Computed values

monoclinic Na3LaNp2Se6 (C2/m) / r2SCAN+rVV10 / local magnetic moment on La 0.03 μB / local magnetic moment on Np 3.72 μB
orthorhombic Ni5Ru (Cmmm) / DFT (r2SCAN) / local magnetic moment on Ru 1.60 μB
trigonal KMnCrCl6 (P-31c) / r2SCAN+U+rVV10 / local magnetic moment on Mn 4.49 μB / local magnetic moment on Cr 2.75 μB
EuCoOS (P63mc) / DFT (r2SCAN) / local magnetic moment on Eu 6.42 μB / local magnetic moment on Co -2.12 μB / local magnetic moment on O -0.19 μB / local magnetic moment on S -0.14 μB
monoclinic TlNpBr5 (C2/c) / r2SCAN+U / local magnetic moment on Np 2.98 μB
Ce2TaS6 (P21/c) / DFT (r2SCAN) / local magnetic moment on Ce 0.58 μB
tetragonal CoNi2Pt9 (P4/mmm) / DFT (r2SCAN) / local magnetic moment on Co 2.30 μB / local magnetic moment on Ni 1.03 μB
rhombohedral Mn3CrO8 (R-3m) / r2SCAN+U+rVV10 / local magnetic moment on Mn 2.71 μB / local magnetic moment on Cr 1.79 μB
monoclinic Mn3FeAs4 (P2/m) / DFT (r2SCAN) / local magnetic moment on Fe 2.67 μB
rhombohedral Eu3BiHf4O14 (R-3m) / DFT (r2SCAN) / local magnetic moment on Eu 5.99 μB
SrY2Ag (P4mm) / DFT (r2SCAN) / local magnetic moment on Sr 0.08 μB
triclinic FeGa2SnO6 (P1) / r2SCAN+U / local magnetic moment on Fe 3.41 μB